| crystal | system | theory | remark | result |
|---|---|---|---|---|
| bare TiN(100) | reaction Ru(EtCp)2 → C14H17Ru* + H* (by C-H scission, on the surface's metal atoms; Ru(EtCp)2 = bis(ethylcyclopentadienyl)ruthenium) at a full inhibitor layer of diethyl disulfide (bound by Et2S2 → 2 C2H5S*; 2.8 per nm²), less one molecule per cell,, 1.78 nm² cell, gas at 10 Pa | transition-state theory on r2SCAN+rVV10 | not checked against measurements; assumes that the H is carried off; other bonds change too; with estimated vibrations | lg(r_net / s⁻¹) per site, competing pathways excluded, T = 150 °C -15.5; lg(r_net / s⁻¹) per site, competing pathways excluded, T = 250 °C -12.7; lg(r_net / s⁻¹) per site, competing pathways excluded, T = 350 °C -10.8 |
| bare Cu(111) | reaction Hf(MeCp)2Me2 → Hf(MeCp)2Me* + Me* (Hf(MeCp)2Me2 = dimethylbis(methylcyclopentadienyl)hafnium) at a full inhibitor layer of butanethiol (bound by BuSH → C4H9S* + ½ H2; 6.1 per nm²), less one molecule per cell,, 1.48 nm² cell, gas at 10 Pa | transition-state theory on r2SCAN+rVV10 | not checked against measurements; a higher saddle may lie on the way; a product has no bond to the surface, and might desorb; a surface atom is drawn up, over an unknown barrier; from a constrained structure, not a true saddle; its electronic state is in doubt; the inhibitors move aside, over an unknown barrier; the product can fall back, so it assumes a further step that takes 1 s; with estimated vibrations | lg(r_net / s⁻¹) per site, competing pathways excluded, T = 150 °C -36.0; lg(r_net / s⁻¹) per site, competing pathways excluded, T = 250 °C -30.7; lg(r_net / s⁻¹) per site, competing pathways excluded, T = 350 °C -28.0 |
| a-SiO2 (4.1 OH/nm²) | reaction C10H23Si* + H2 → C10H24Si + H* at a full inhibitor layer of (dimethylamino)dimethyl(octyl)silane (bound by SiMe2(nOct)(NMe2) + H* → SiC10H23* + C2H7N; 2.8 per nm²), 1.45 nm² cell, gas at 10 Pa | transition-state theory on optB88-vdW//r2SCAN+rVV10 | r2SCAN+rVV10 missed its lab check on layers' densities and losses; crowded by its periodic images; one patch of a glass that a learned potential made; the reference surface relaxed to a lower form; the slab has a lower form | lg(r_net / s⁻¹) per site, competing pathways excluded, T = 150 °C -26.5; lg(r_net / s⁻¹) per site, competing pathways excluded, T = 250 °C -21.0; lg(r_net / s⁻¹) per site, competing pathways excluded, T = 350 °C -17.2; lg(r_net / s⁻¹) per site, competing pathways excluded, T = 450 °C -14.5 |
| β-Si3N4(0001) with 6.0 OH and 6.0 NH per nm², carrying the product of O-H* + Mo(PhEt)2 → O-Mo(PhEt)(PhEt·H)* | reaction Mo(PhEt)(PhEt·H)* + H2 → Mo(PhEt·H)(H2)* + PhEt (with the co-reactant's H-H bond parted), 1.50 nm² cell, gas at 10 Pa | transition-state theory on optB88-vdW//r2SCAN+rVV10 | not checked against measurements; a lower path may exist; from a constrained structure, not a true saddle; the adsorbed product is no minimum; the products lie above the transition state; the reference surface relaxed to a lower form; the slab has a lower form; the surface rearranged as it relaxed; with estimated vibrations | lg(r_net / s⁻¹) per site, competing pathways excluded, T = 150 °C -9.8; lg(r_net / s⁻¹) per site, competing pathways excluded, T = 250 °C -7.3; lg(r_net / s⁻¹) per site, competing pathways excluded, T = 350 °C -5.7; lg(r_net / s⁻¹) per site, competing pathways excluded, T = 450 °C -4.5 |
| bare W(110) | reaction MoO2(acac)2 → MoO(acac)2* + O* (MoO2(acac)2 = bis(acetylacetonato)dioxomolybdenum) at a full inhibitor layer of aniline (bound by aniline → C6H6N* + ½ H2; 2.7 per nm²), 1.48 nm² cell, gas at 10 Pa | transition-state theory on r2SCAN+rVV10 | not checked against measurements; a higher saddle may lie on the way; from a constrained structure, not a true saddle; the product can fall back, so it assumes a further step that takes 1 s; with estimated vibrations | lg(r_net / s⁻¹) per site, competing pathways excluded, T = 150 °C 0.7; lg(r_net / s⁻¹) per site, competing pathways excluded, T = 250 °C 0.5; lg(r_net / s⁻¹) per site, competing pathways excluded, T = 350 °C 0.3 |
| hydroxylated (0001) surface of wurtzite ZnO with 5.6 bridging OH groups per nm² | reaction Hf(NEtMe)4 → Hf(NEtMe)3* + NEtMe* (with further changes of bonds; Hf(NEtMe)4 = tetrakis(ethylmethylamido)hafnium), 1.08 nm² cell, gas at 10 Pa | transition-state theory on r2SCAN+rVV10 | this method missed its lab check on sticking probabilities; crowded by its periodic images; includes a rearrangement of the surface; other bonds change too; the polar slab has an unscreened field | lg(r_net / s⁻¹) per site, competing pathways excluded, T = 150 °C 4.1; lg(r_net / s⁻¹) per site, competing pathways excluded, T = 250 °C 4.0; lg(r_net / s⁻¹) per site, competing pathways excluded, T = 350 °C 3.9; lg(r_net / s⁻¹) per site, competing pathways excluded, T = 450 °C 3.7 |
| AlN(0001) with 0.75 ML NH2 and 0.25 ML NH3 on the surface Al atoms, after the reaction N-H* + MoO2Br2 → N-MoO2Br* + HBr | reaction MoO2Br* + H2 → MoHOBr(OH)*, 1.00 nm² cell, gas at 10 Pa | transition-state theory on r2SCAN+rVV10 | not checked against measurements; the adsorbed and transition states count from slightly different forms of the surface; the polar slab has an unscreened field; the precursor's own reaction is doubtful; the product can fall back, so it assumes a further step that takes 1 s; the reference surface relaxed to a lower form; with estimated vibrations | lg(r_net / s⁻¹) per site, competing pathways excluded, T = 150 °C -19.9; lg(r_net / s⁻¹) per site, competing pathways excluded, T = 250 °C -18.0; lg(r_net / s⁻¹) per site, competing pathways excluded, T = 350 °C -16.8; lg(r_net / s⁻¹) per site, competing pathways excluded, T = 450 °C -15.8 |
| bare Mo(110) | reaction C12H28NSi* → CH2* + C11H26NSi* at a full inhibitor layer of (dimethylamino)dimethyl(octyl)silane (bound by SiMe2(nOct)(NMe2) → SiC12H28N* + ½ H2; 2.6 per nm²), 1.54 nm² cell | transition-state theory on r2SCAN+rVV10 | this method missed its lab check on layers' densities and losses; an unconfirmed saddle; faster ways of decomposing weren't searched; the product can fall back, so it assumes a further step that takes 1 s; the products may lie far above their lowest places; with estimated vibrations | lg(r_net / s⁻¹) per site, competing pathways excluded, T = 150 °C -2.8; lg(r_net / s⁻¹) per site, competing pathways excluded, T = 250 °C -2.2; lg(r_net / s⁻¹) per site, competing pathways excluded, T = 350 °C -1.9; lg(r_net / s⁻¹) per site, competing pathways excluded, T = 450 °C -1.6 |
| bare C54-TiSi2(001) slab | reaction C2H5O* + H2O → EtOH + OH* at a full inhibitor layer of ethanol (bound by EtOH → C2H5O* + H*; 5.1 per nm²), 1.57 nm² cell, gas at 10 Pa | transition-state theory on optB88-vdW//r2SCAN+rVV10 | r2SCAN+rVV10 missed its lab check on layers' densities and losses; a barrierless path may exist; other bonds change too; the loss may only thin the layer; the reference surface relaxed to a lower form; the saddle may be that of another motion; the slab has a lower form; the surface rearranged as it relaxed | lg(r_net / s⁻¹) per site, competing pathways excluded, T = 150 °C -2.6; lg(r_net / s⁻¹) per site, competing pathways excluded, T = 250 °C -1.2; lg(r_net / s⁻¹) per site, competing pathways excluded, T = 350 °C -0.3; lg(r_net / s⁻¹) per site, competing pathways excluded, T = 450 °C 0.4 |
| amorphous Al2O3 with 7.2 F per nm² | reaction F* + MoCl5 → Cl* + MoFCl4, 1.11 nm² cell, gas at 10 Pa | transition-state theory on HSE06-D3(BJ)//r2SCAN+rVV10 | r2SCAN+rVV10 missed its lab check on sticking probabilities; includes a rearrangement of the surface; one patch of a glass that a learned potential made; other bonds change too; the adsorbed molecule has a nearly broken bond; the product can fall back, so it assumes a further step that takes 1 s; the slab has a lower form; with estimated vibrations | lg(r_net / s⁻¹) per site, competing pathways excluded, T = 150 °C -0.8; lg(r_net / s⁻¹) per site, competing pathways excluded, T = 250 °C -0.5; lg(r_net / s⁻¹) per site, competing pathways excluded, T = 350 °C -0.6; lg(r_net / s⁻¹) per site, competing pathways excluded, T = 450 °C -2.1 |
| a-HfO2 (6.7 OH/nm²) | reaction C11H19O2* + H2O → Hthd + OH* at a full inhibitor layer of 2,2,6,6-tetramethyl-3,5-heptanedione (enol) (bound by Hthd + OH* → C11H19O2* + H2O; 1.7 per nm²), 1.19 nm² cell, gas at 10 Pa | transition-state theory on ωB97M-V//r2SCAN+rVV10 | r2SCAN+rVV10 missed its lab check on layers' densities and losses; crowded by its periodic images; one patch of a glass that a learned potential made | lg(r_net / s⁻¹) per site, competing pathways excluded, T = 150 °C -9.8; lg(r_net / s⁻¹) per site, competing pathways excluded, T = 250 °C -6.9; lg(r_net / s⁻¹) per site, competing pathways excluded, T = 350 °C -5.6; lg(r_net / s⁻¹) per site, competing pathways excluded, T = 450 °C -4.7 |
| clean Ru(0001) | reaction [C8H17S]* + HfCp(NMe2)3 → NMe2* + [C8H17S]Hf(C5H5)(NMe2)2 (HfCp(NMe2)3 = (cyclopentadienyl)tris(dimethylamido)hafnium) at a full inhibitor layer of 1-octanethiol (bound by OctSH → C8H17S* + ½ H2; 5.7 per nm²), 1.57 nm² cell, gas at 10 Pa | transition-state theory on rev-vdW-DF2//r2SCAN+rVV10 | not checked against measurements; from a constrained structure, not a true saddle; the final products' energy is unknown; with estimated vibrations | lg(r_net / s⁻¹) per site, competing pathways excluded, T = 150 °C -124.7; lg(r_net / s⁻¹) per site, competing pathways excluded, T = 250 °C -102.2; lg(r_net / s⁻¹) per site, competing pathways excluded, T = 350 °C -86.9 |